Al2AsIn3P4 (space group Imm2) by r2SCAN → E_f -0.49 eV atom⁻¹
CoPW4 (space group P4/mcc) by PET-OMat-S (machine-learned potential) → E_f -0.04 eV atom⁻¹
AsBaFTe2 (space group C2/m) by r²SCAN+D3(BJ) → E_f -1.63 eV atom⁻¹
Cd4GeSiO8 (space group P2/m) by LAK (remark: doubtful: it includes the strain energy of another functional's geometry) → E_f -1.75 eV atom⁻¹
AgCrNaO4 (space group I-4) by PBEsol → E_f -1.51 eV atom⁻¹
MgO6SSr2 (space group Fm-3m) by PBEsol → E_f -2.32 eV atom⁻¹
S4Se2Sn2Ti (space group C2/m) by LDA (remark: doubtful: it includes the strain energy of another functional's geometry) → E_f -0.73 eV atom⁻¹
Cr3Nb2Ru (space group R-3m) by MACE-MPA-0 (machine-learned potential) → E_f -0.09 eV atom⁻¹
AuCaNSr (space group Cmcm) by SOGGA (remark: doubtful: it includes the strain energy of another functional's geometry) → E_f -0.71 eV atom⁻¹
LuPdSn2 (space group P4/nmm) by PBEsol → E_f -0.68 eV atom⁻¹
Co2FePt5 (space group Cm) by PBEsol → E_f -0.10 eV atom⁻¹
Sr2MnZnO2SeS (space group P3m1) by SOGGA (remark: doubtful: it includes the strain energy of another functional's geometry) → E_f -1.70 eV atom⁻¹
BaPdSb (space group P63/mmc) by r2SCAN → E_f -1.03 eV atom⁻¹
La5Sb8Y3 (space group R-3m) by PET-OMAD-S (machine-learned potential) → E_f -1.12 eV atom⁻¹
cytosine monohydrate (C4H7N3O2) by r²SCAN+D3(BJ) → E_f -0.26 eV atom⁻¹
PbHgSnS3 (space group P3m1) by HSE06 (remark: doubtful: it includes the strain energy of another functional's geometry) → E_f -0.28 eV atom⁻¹
Ag8In3 (space group C2/m) by LDA (remark: doubtful: it includes the strain energy of another functional's geometry) → E_f -0.04 eV atom⁻¹
Cd2O4Si (space group Pbam) by r2SCAN → E_f -1.89 eV atom⁻¹
HfS6SnV (space group Cm) by rev-vdW-DF2 → E_f -1.01 eV atom⁻¹
CaS2 (space group C2/c) by TM (remark: doubtful: it includes the strain energy of another functional's geometry) → E_f -1.49 eV atom⁻¹
Ag2Mg2P4Sr3 (space group P-3m1) by r2SCAN → E_f -1.00 eV atom⁻¹
In3Pt (space group I4/mmm) by r2SCAN → E_f -0.08 eV atom⁻¹
Nb3Ta2W3 (space group Immm) by SOGGA → E_f -0.04 eV atom⁻¹
CoNi5O8 (space group F-43m) by PBEsol (remark: doubtful) → E_f -0.94 eV atom⁻¹